Simulation summary

Crystal, Theory, Valence band offset Ev(VFeSb) − Ev(Ge) [eV], Conduction band offset Ec(VFeSb) − Ec(Ge) [eV]
"half-Heusler VFeSb(110)/cubic Ge(110), coincidence cell 2", r²SCAN+rVV10 with HSE06 band edges, -0.680, 0.0942